{"formula": "Eu1 Mn2 Sb2", "sg": "#156", "case": "pressure: 6 GPa", "xc": "GGA-PBE", "remark": "doubtful: the average over energy may be far from the value at the Fermi level itself, and can even change the other way", "density of states within about 0.2 eV of the Fermi energy [states/eV per atom]": 0.875, "spin polarization around the Fermi energy [%]": 48.15}
{"formula": "C2 Co6 Mg1 Ti1", "sg": "#123", "xc": "GGA-PBE", "remark": "doubtful", "density of states within about 0.2 eV of the Fermi energy [states/eV per atom]": 0.451}
{"formula": "Co2 Ge1 Pt2 Si1", "sg": "#187", "xc": "r²SCAN", "density of states within about 0.2 eV of the Fermi energy [states/eV per atom]": 0.342, "spin polarization around the Fermi energy [%]": -19.46, "largest single-site spin moment (m_max) [μB]": 1.670}
{"formula": "C4 Si3 V1", "sg": "#156", "xc": "rev-vdW-DF2", "density of states within about 0.2 eV of the Fermi energy [states/eV per atom]": 0.289, "spin polarization around the Fermi energy [%]": -24.09, "largest single-site spin moment (m_max) [μB]": 0.410}
{"formula": "La1 S1 Sb1 Zn1", "sg": "#129", "case": "(100) in-plane biaxial strain of -1.5%", "xc": "r²SCAN", "density of states within about 0.2 eV of the Fermi energy [states/eV per atom]": 0.096, "energy difference ΔE with respect to the unstrained lattice [meV atom⁻¹]": 1.733, "average in-plane stress (tensile positive) [GPa]": -0.708}
{"formula": "N1 V1", "sg": "#186", "xc": "WC", "density of states within about 0.2 eV of the Fermi energy [states/eV per atom]": 0.485, "avg. Fermi velocity v_F [10⁵ m/s]": 2.377}
{"formula": "Cd1 Fe2 Ru1", "sg": "#225", "xc": "DFT-LDA", "density of states within about 0.2 eV of the Fermi energy [states/eV per atom]": 1.326, "avg. Fermi velocity v_F [10⁵ m/s]": 1.629, "spin polarization around the Fermi energy [%]": -55.65, "largest single-site spin moment (m_max) [μB]": 2.589}
{"formula": "S4 Sn1 Ta1", "case": "freestanding sheet", "xc": "PW91", "density of states within about 0.2 eV of the Fermi energy [states/eV per atom]": 0.419}
{"formula": "Hf1 Pd1 Se4", "sg": "#10", "case": "(100) in-plane biaxial strain of +1.5%", "xc": "rev-vdW-DF2", "remark": "doubtful", "density of states within about 0.2 eV of the Fermi energy [states/eV per atom]": 0.258}
{"formula": "Al5 Co2 Pt3", "sg": "#65", "xc": "GGA-PBE", "density of states within about 0.2 eV of the Fermi energy [states/eV per atom]": 0.421, "spin polarization around the Fermi energy [%]": -8.05, "largest single-site spin moment (m_max) [μB]": 0.806}
{"formula": "ZrSiSe4", "sg": "P-4m2", "xc": "GGA-PBEsol", "density of states within about 0.2 eV of the Fermi energy [states/eV per atom]": 0.181}
{"formula": "Ag3 Cu3 Sn2", "sg": "#6", "xc": "r²SCAN", "density of states within about 0.2 eV of the Fermi energy [states/eV per atom]": 0.239}
{"formula": "MnNi3N", "sg": "P4/mmm", "xc": "DFT-LDA", "density of states within about 0.2 eV of the Fermi energy [states/eV per atom]": 0.989, "spin polarization around the Fermi energy [%]": -17.06, "largest single-site spin moment (m_max) [μB]": 2.927}
{"formula": "Pd1 Pt1 Se2", "sg": "#12", "xc": "PBE+D3(BJ)", "density of states within about 0.2 eV of the Fermi energy [states/eV per atom]": 0.558}
{"formula": "Co3NiSi4", "sg": "R3", "case": "+1% biaxial strain in the (11-20) plane", "xc": "DFT-LDA", "density of states within about 0.2 eV of the Fermi energy [states/eV per atom]": 0.390, "energy difference ΔE with respect to the unstrained lattice [meV atom⁻¹]": 2.809, "average in-plane stress (tensile positive) [GPa]": 4.215}
{"formula": "Ge1 In1 Li4", "sg": "#187", "xc": "revTPSS", "density of states within about 0.2 eV of the Fermi energy [states/eV per atom]": 0.319}
{"formula": "Hf1 S5 W1", "sg": "#107", "xc": "GGA-PBE", "density of states within about 0.2 eV of the Fermi energy [states/eV per atom]": 0.482}
{"formula": "Ni3Au3Sn2", "sg": "R-3m", "case": "+1% biaxial strain in the (10-10) plane", "xc": "r²SCAN", "density of states within about 0.2 eV of the Fermi energy [states/eV per atom]": 0.443, "energy difference ΔE with respect to the unstrained lattice [meV atom⁻¹]": 0.281, "average in-plane stress (tensile positive) [GPa]": 0.532}
{"formula": "YBiTeSe", "sg": "R3m", "xc": "GGA-PBE", "density of states within about 0.2 eV of the Fermi energy [states/eV per atom]": 0.502, "avg. Fermi velocity v_F [10⁵ m/s]": 4.208}
{"formula": "As1 B2 Ga1 N2", "sg": "#156", "case": "keeping the GaB₂N₂P lattice", "xc": "GGA-PBEsol", "density of states within about 0.2 eV of the Fermi energy [states/eV per atom]": 0.068}
{"formula": "Cu1 Ga2 Mn1", "sg": "#123", "xc": "GGA-PBE", "density of states within about 0.2 eV of the Fermi energy [states/eV per atom]": 0.380, "avg. Fermi velocity v_F [10⁵ m/s]": 5.117, "spin polarization around the Fermi energy [%]": 19.02, "largest single-site spin moment (m_max) [μB]": 2.395}
{"formula": "Co1 Cu1", "sg": "#194", "xc": "LAK", "density of states within about 0.2 eV of the Fermi energy [states/eV per atom]": 0.422, "avg. Fermi velocity v_F [10⁵ m/s]": 5.872, "spin polarization around the Fermi energy [%]": -36.44, "largest single-site spin moment (m_max) [μB]": 1.996}
{"formula": "Sr2TiCrO6", "sg": "P4/mmm", "xc": "PBE+U", "density of states within about 0.2 eV of the Fermi energy [states/eV per atom]": 0.385, "spin polarization around the Fermi energy [%]": 93.39, "largest single-site spin moment (m_max) [μB]": 1.905}
{"formula": "Nb1 S1 Se1", "sg": "#164", "xc": "LDA (VWN)", "density of states within about 0.2 eV of the Fermi energy [states/eV per atom]": 0.892}